First-principles data

amorphous indium gallium zinc oxide with an atomic ratio of In:Ga:Zn = 1:1:2, Zn atom (bonded to 4 O at 1.95 to 2.06 Å), pristine structure from quench run 4 / DFT-r2SCAN (remark: such values missed their lab check; a learned potential made the glass) / ⁶⁷Zn quadrupole coupling constant (C_Q) -12.7 MHz / electric field gradient asymmetry parameter 0.37
SiO2 on strained Si0.75Ge0.25(001) lattice-matched in plane to Si, O atom (bonded to 2 Si at 1.61 Å with an angle of 149°; 3.2 Å from the defect's centre; 0.8 Å into the amorphous SiO2 from the interface) at a Si dangling bond (backed by two Si and one Ge, a model of the Pb1 centre) (charge 0; spin moment 1 μB; 1.0 Å into the Si0.75Ge0.25 from the interface) in a stack / r²SCAN ΔSCF on HSE06 geometries (remark: atoms' shifts narrowly missed their lab check; one small model of the interface; the alloy is an ordered stand-in; the mean of any spin-split line) / ΔBE(O 1s) vs. the interior mean of defect-free amorphous SiO2 -0.70 eV
zinc-blende boron nitride, Si_{i} defect, uncharged / r²SCAN + T-matrix and Boltzmann transport (remark: this method missed its lab check; rough, as it's largely extrapolated to long waves) / κ_lat(300 K) at a defect concentration of 1×10²¹ cm⁻³ 65.1 W/m·K
uncovered (0001) face of ruthenium, surface Ru atom (bonded to H and 9 Ru, and to C of the adsorbate; 0.1 Å above the adsorbate-free surface's top heavy atom; one of 2 alike) beside the adsorbed product of the step Me* → CH2* + H* (earlier: Me is adsorbed alone), surface coverage 0.99 nm⁻² / RPBE ΔSCF on r²SCAN+rVV10 geometries (remark: the product may have lower forms) / binding energy Eb of the ruthenium 3d5/2 level with respect to the Fermi energy after calibration to one experimental line 279.81 eV / XPS chemical shift of Ru 3d5/2 from the substrate component -0.19 eV